H at the Σ13 symmetric tilt grain boundary of bcc W with boundary plane (510) and tilt axis [001] (1 solute atom per 0.77 nm²) was studied in r2SCAN meta-GGA (remark: not checked against measurements), where its surface segregation energy from an interstitial site in bulk W, solute at its most stable site on either fracture surface (negative if bound) equals -1.87 eV.